Calculated properties

According to PET-MAD-S 1.6 (machine-learned potential), InTlF6 in P3 (remark: doubtful: it relaxed to a cell whose proportions differ from the given one's by over 8%) has an average volume per atom of 15 A^3/atom. According to r²SCANh, LaSiO in R-3m has a calculated smallest valence-to-conduction band gap at the same k-point of 1.299 eV. According to DFT-PBEsol, Ba4Ti3Se10 in I4/mmm has a ΔHf of -1.6 eV/atom. According to DFT (LDA), ordered MnAl1.5Ga1.5 in C222 (+2.4% biaxial strain parallel to (001)) has a calculated E_gap of 0.0 eV.